r2SCAN molecular dynamics run on TiN(111), with a full layer of F in the places of the next N, recoil ejection of N from the surface, kick along the outward normal to the N atom, which has 6 N-Ti bonds to the surface and lies 2.45 Å below the highest atom, 0.93 nm² cell at 0 K, one trajectory after a recoil of 17.59 eV finished: mag. moment on the N (atomic spheres, 37.02 fs) = 1.47 μB, mag. moment on the N (atomic spheres, 48.81 fs) = 1.73 μB, mag. moment on the N (atomic spheres, 60.76 fs) = 1.85 μB, mag. moment on the N (atomic spheres, 77.08 fs) = 1.90 μB